Simulation summary

r2SCAN+D3(BJ)-ATM predicts that sodium monoxide in Fd-3m ((111) plane strained biaxially by +2%, remaining dimensions unchanged) has a strain energy E_s of 3.479 meV atom⁻¹ and an average in-plane stress (σ_xx + σ_yy)/2 (tensile > 0) of 0.664 GPa.
PET-OMAD-S (machine-learned potential) predicts that Ca4Se3 in R-3m (biaxially strained by +0.5% in the (11-20) plane) has a strain energy E_s of 0.298 meV atom⁻¹ and an average in-plane stress (σ_xx + σ_yy)/2 (tensile > 0) of 0.348 GPa.
PET-OMAD-S (machine-learned potential) predicts that Sn3S in Pmm2 (+3% biaxial strain in the (001) plane, other dimensions held) has a strain energy E_s of 17.01 meV atom⁻¹ and an average in-plane stress (σ_xx + σ_yy)/2 (tensile > 0) of 3.196 GPa.
MACE-MPA-0 (machine-learned potential) gives AgCuPS4 in I-4 (biaxially strained by +0.75% in the (001) plane) a strain energy E_s of 0.126 meV atom⁻¹ and an average in-plane stress (σ_xx + σ_yy)/2 (tensile > 0) of 0.113 GPa.
PET-OMat-S (machine-learned potential) predicts that TiMo4Al in C2/m (uniaxial strain ε = -0.75% along [001]) has a strain energy E_s of 0.654 meV atom⁻¹ and a uniaxial stress (tension positive) of -1.780 GPa.
GFN1-xTB (tight binding) gives a sheet of WS2 (-1% biaxial strain in its plane) a strain energy E_s of 2.652 meV atom⁻¹ and an avg. in-plane σ_2D (tension > 0) of -1.456 N/m.
PET-OMat-S (machine-learned potential) gives Si5Ge6C in P3m1 (+1.5% uniaxial strain along [0001], other dimensions held) a strain energy E_s of 2.373 meV atom⁻¹ and a uniaxial stress (tension positive) of 2.473 GPa.
r2SCAN+rVV10 gives YbCo2Ga2 in I4/mmm (-3% biaxial strain in the (001) plane) a strain energy E_s of 10.24 meV atom⁻¹ and an average in-plane stress (σ_xx + σ_yy)/2 (tensile > 0) of -3.431 GPa.
SCAN+rVV10 gives rock-salt cadmium monosulfide in Fm-3m (biaxially strained by +3.6% in the (111) plane) a strain energy E_s of 21.94 meV atom⁻¹ and an average in-plane stress (σ_xx + σ_yy)/2 (tensile > 0) of 4.670 GPa.
r2SCAN meta-GGA gives LiZn2GaS4 in I-42m (biaxially strained by -2.4% in the (100) plane) a strain energy E_s of 6.307 meV atom⁻¹ and an average in-plane stress (σ_xx + σ_yy)/2 (tensile > 0) of -2.178 GPa.
DFT (PBEsol) predicts that ordered RbMg0.5Cd0.5F3 in Fm-3m (biaxially strained by +2% in the (001) plane) has a strain energy E_s of 4.713 meV atom⁻¹ and an average in-plane stress (σ_xx + σ_yy)/2 (tensile > 0) of 2.432 GPa.
DFT (PBEsol) predicts that Ti7Bi in I4/mmm (biaxially strained by +1.5% in the (110) plane) has a strain energy E_s of 5.593 meV atom⁻¹ and an average in-plane stress (σ_xx + σ_yy)/2 (tensile > 0) of 3.463 GPa.
DFT (PBEsol) predicts that cubic double perovskite Ba2UZnO6 (biaxially strained by +3% in the (001) plane) has a strain energy E_s of 11.66 meV atom⁻¹ and an average in-plane stress (σ_xx + σ_yy)/2 (tensile > 0) of 3.984 GPa.
r2SCAN meta-GGA predicts that B20 CrGe in P213 (+0.75% uniaxial strain along [111]) (remark: doubtful) has a strain energy E_s of 0.404 meV atom⁻¹ and a uniaxial stress (tension positive) of 1.419 GPa.
r2SCAN meta-GGA gives rock-salt ScN in Fm-3m (+1.5% biaxial strain in the (110) plane, other dimensions held) a strain energy E_s of 8.379 meV atom⁻¹ and an average in-plane stress (σ_xx + σ_yy)/2 (tensile > 0) of 7.606 GPa.
r2SCAN meta-GGA predicts that Rb2SBr4 in I4/mmm (+4.5% shear strain between [100] and [001]) has a strain energy E_s of 1.623 meV atom⁻¹ and a τ of 0.305 GPa.
DFT (PBEsol) predicts that spinel titanium disulphide (uniaxial strain ε = -0.8% along [001]) has a strain energy E_s of 0.302 meV atom⁻¹ and a uniaxial stress (tension positive) of -0.471 GPa.
PET-OMat-S (machine-learned potential) predicts that copper(I) tetracyanoborate in P-43m ((110) plane strained biaxially by +2%, remaining dimensions unchanged) has a strain energy E_s of 5.219 meV atom⁻¹ and an average in-plane stress (σ_xx + σ_yy)/2 (tensile > 0) of 2.543 GPa.
GFN1-xTB (tight binding) predicts that rock-salt InN in Fm-3m (-2.4% biaxial strain in the (001) plane) has a strain energy E_s of 16.97 meV atom⁻¹ and an average in-plane stress (σ_xx + σ_yy)/2 (tensile > 0) of -8.674 GPa.
MACE-MPA-0 (machine-learned potential) gives CdGa4Sb4S in R3m (uniaxial strain ε = +2.4% along [11-20]) a strain energy E_s of 3.086 meV atom⁻¹ and a uniaxial stress (tension positive) of 1.405 GPa.
PET-MAD-S 1.6+D3(BJ) (machine-learned potential) gives RuIn3 in P42/mnm (biaxially strained by +0.75% in the (110) plane) a strain energy E_s of 1.436 meV atom⁻¹ and an average in-plane stress (σ_xx + σ_yy)/2 (tensile > 0) of 1.383 GPa.
AM05 predicts that NaCuSe in Cmme (biaxially strained by -1% in the (001) plane) has a strain energy E_s of 0.361 meV atom⁻¹ and an average in-plane stress (σ_xx + σ_yy)/2 (tensile > 0) of -0.222 GPa.
SOGGA gives Pb3Sn3Se4Te2 in C2/m (+2.25% shear deformation between [010] and [001]) a strain energy E_s of 0.707 meV atom⁻¹ and a τ of 0.351 GPa.
vdW-DF3-opt2 gives Ga4BPAs4 in Imm2 ((100) plane strained biaxially by +2%, remaining dimensions unchanged) a strain energy E_s of 8.512 meV atom⁻¹ and an average in-plane stress (σ_xx + σ_yy)/2 (tensile > 0) of 3.525 GPa.